{"compound": "Nd2PdGa12", "space_group": "P4/nbm", "method": "r²SCAN", "Bader volume averaged over Nd sites [Å³]": 21.1, "Bader volume averaged over Pd sites [Å³]": 19.5, "Bader volume averaged over Ga sites [Å³]": 18.6}
{"compound": "Fe3Zn10", "space_group": "Fmm2, no. 42", "method": "r²SCAN", "computed VBM–CBM gap [eV]": 0.0}
{"compound": "MnCrSbF6", "space_group": "C2/c", "method": "r2SCAN+U", "electric field gradient V_zz at Mn [×10²¹ V/m²]": 5.07, "EFG asymmetry (Mn)": 0.39, "Mn quadrupolar coupling magnitude [MHz]": 40.5, "highest Mn NQR frequency [MHz]": 11.8, "electric field gradient V_zz at Cr [×10²¹ V/m²]": -3.01, "EFG asymmetry (Cr)": 0.48}
{"compound": "Sr2BiCmO6", "space_group": "P2_1/c, no. 14", "method": "r²SCAN", "ΔH_f [eV/atom]": -2.6}
{"compound": "Ca2Pd2Au", "space_group": "C2/c, no. 15", "method": "r²SCAN", "Fermi-level DOS including spin-orbit effects [per eV per atom]": 0.27}
{"compound": "CdHF3", "space_group": "P2_1/c, no. 14", "method": "r²SCAN", "distance to the convex hull [meV/atom]": 21, "cohesive energy per atom [eV/atom]": 3.35, "ρ_calc [g/cm^3]": 5.20}
{"compound": "GdAu2O4", "space_group": "C2/c, no. 15", "method": "r²SCAN", "conduction-band effective mass [mₑ]": 4.10}
{"compound": "LaY2Si4", "space_group": "Immm", "method": "r²SCAN", "ρλ figure of merit along the worst transport axis [×10⁻¹⁶ Ω m²]": 52.2}